DFT results

Σ83 (119)[1-10] symmetric tilt grain boundary in fluorite CoSi2
functional: DFT (r2SCAN)
remark: a lower structure may exist
shortest Co-Co distance: 2.47 Å
shortest Co-Si distance: 2.17 Å
shortest Si-Si distance: 2.29 Å